DFT results

Within ωB97X-D3(BJ), gaseous TaMe2 (name: dimethyltantalum) is found to have a Ta partial atomic charge (Hirshfeld) of 0.32 e, a Hirshfeld charge on each CH3 ligand of -0.16 e, an unpaired spin population on tantalum from Hirshfeld analysis of 0.97 and a Hirshfeld spin on each CH₃ ligand of 0.02.
gaseous TaF5(OH2) (name: aquapentafluorotantalum) was studied in ωB97X-D3(BJ), where its Ta partial atomic charge (Hirshfeld) equals 0.89 e, its lowest net atomic charge on F from Hirshfeld population analysis equals -0.24 e, its most positive Hirshfeld charge on a single F atom equals -0.19 e and its Hirshfeld charge on the aqua ligand equals 0.28 e.
gaseous TaCl3(OEt)⁻ (singlet, anion of: trichloro(ethoxo)tantalum) was studied in ωB97X-D3(BJ), where its Ta partial atomic charge (Hirshfeld) equals 0.20 e, its lowest net atomic charge on Cl from Hirshfeld population analysis equals -0.33 e, its most positive Hirshfeld charge on a single Cl atom equals -0.31 e and its Hirshfeld partial charge of the ethoxo group equals -0.26 e.
Within ωB97X-D3(BJ), gaseous TaHF4⁺ (doublet, rearranged, cation of: tetrafluorohydridotantalum) is found to have a Ta partial atomic charge (Hirshfeld) of 1.13 e, a H partial atomic charge (Hirshfeld) of 0.32 e, a lowest net atomic charge on F from Hirshfeld population analysis of -0.16 e, a most positive Hirshfeld charge on a single F atom of -0.03 e, an unpaired spin population on tantalum from Hirshfeld analysis of 0.93 and an unpaired spin population on hydrogen from Hirshfeld analysis of 0.00.
gaseous TaCl5(NH3)⁻ (doublet, anion of: amminepentachlorotantalum) was studied in ωB97X-D3(BJ), where its Ta partial atomic charge (Hirshfeld) equals 0.37 e, its lowest net atomic charge on Cl from Hirshfeld population analysis equals -0.35 e, its most positive Hirshfeld charge on a single Cl atom equals -0.27 e, its ammine ligand charge (Hirshfeld) equals 0.20 e, its unpaired spin population on tantalum from Hirshfeld analysis equals 0.77 and its least positive Hirshfeld spin population of any chlorine atom equals 0.02.
Within ωB97X-D3(BJ), gaseous TaCl5(CO)⁺ (doublet, cation of: carbonylpentachlorotantalum) is found to have a Ta partial atomic charge (Hirshfeld) of 0.59 e, a lowest net atomic charge on Cl from Hirshfeld population analysis of 0.01 e, a most positive Hirshfeld charge on a single Cl atom of 0.09 e, a net Hirshfeld charge on coordinated CO of 0.19 e, an unpaired spin population on tantalum from Hirshfeld analysis of 0.01 and a least positive Hirshfeld spin population of any chlorine atom of 0.00.
Within ωB97X-D3(BJ), gaseous TaCl4(O2CH)⁻ (doublet, anion of: tetrachloro(formato)tantalum) is found to have a Ta partial atomic charge (Hirshfeld) of 0.45 e, a lowest net atomic charge on Cl from Hirshfeld population analysis of -0.34 e, a most positive Hirshfeld charge on a single Cl atom of -0.25 e, a Hirshfeld charge on the formato ligand of -0.29 e, an unpaired spin population on tantalum from Hirshfeld analysis of 0.77 and a least positive Hirshfeld spin population of any chlorine atom of 0.02.
Within ωB97X-D3(BJ), gaseous TaCl5(AsH3)⁻ (doublet, anion of: (arsine)pentachlorotantalum) is found to have a Ta partial atomic charge (Hirshfeld) of 0.32 e, a lowest net atomic charge on Cl from Hirshfeld population analysis of -0.34 e, a most positive Hirshfeld charge on a single Cl atom of -0.24 e, a Hirshfeld charge on the arsine ligand of 0.12 e, an unpaired spin population on tantalum from Hirshfeld analysis of 0.74 and a least positive Hirshfeld spin population of any chlorine atom of 0.00.
gaseous Ta(SiMe3)Cl4⁻ (doublet, anion of: tetrachloro(trimethylsilyl)tantalum) was studied in ωB97X-D3(BJ), where its Ta partial atomic charge (Hirshfeld) equals 0.34 e, its Hirshfeld charge on the trimethylsilyl ligand equals -0.25 e, its lowest net atomic charge on Cl from Hirshfeld population analysis equals -0.31 e, its most positive Hirshfeld charge on a single Cl atom equals -0.23 e, its unpaired spin population on tantalum from Hirshfeld analysis equals 0.78 and its Hirshfeld spin population on the trimethylsilyl ligand equals 0.05.
Within ωB97X-D3(BJ), gaseous TaCl(NH2)⁺ (triplet, cation of: amidochlorotantalum) (remark: a ground state's spin is unsure) is found to have a Ta partial atomic charge (Hirshfeld) of 0.92 e, a Cl partial atomic charge (Hirshfeld) of 0.00 e, a total Hirshfeld charge of the coordinated NH2 group of 0.08 e, an unpaired spin population on tantalum from Hirshfeld analysis of 1.93, an unpaired spin population on chlorine from Hirshfeld analysis of 0.05 and a Hirshfeld spin population of the amido group of 0.02.
gaseous TaFCl4 (name: tetrachlorofluorotantalum) was studied in ωB97X-D3(BJ), where its Ta partial atomic charge (Hirshfeld) equals 0.67 e, its F partial atomic charge (Hirshfeld) equals -0.21 e, its lowest net atomic charge on Cl from Hirshfeld population analysis equals -0.17 e and its most positive Hirshfeld charge on a single Cl atom equals -0.10 e.
Within ωB97X-D3(BJ), gaseous TaEtCl3⁻ (triplet, anion of: trichloro(ethyl)tantalum) (remark: a ground state's spin is unsure) is found to have a Ta partial atomic charge (Hirshfeld) of 0.33 e, a Hirshfeld fragment charge of C2H5 of -0.31 e, a Hirshfeld charge per Cl atom of -0.34 e, an unpaired spin population on tantalum from Hirshfeld analysis of 1.59, a Hirshfeld spin on the Et ligand of 0.10 and a spin population (Hirshfeld) of each chlorine atom of 0.10.